When hafnium-site palladium in monoclinic HfO2 (space group P21/c) (charge +1, spin 1/2, about C1 symmetry, nucleus: O with 1 Pd at 2.01 Å and 2 Hf at 2.32 to 2.33 Å, with the most spin) is calculated with DD-PBE0 on HSE06 geometries, the ¹⁷O Fermi contact term is -54.2 MHz, the A_dip(¹⁷O) (A∥ = A_iso + 2A_dip) is -124 MHz, the nuclear quadrupole coupling constant of ¹⁷O is -12.0 MHz and the spin density integrated over the atom's Voronoi cell is 0.845 electrons.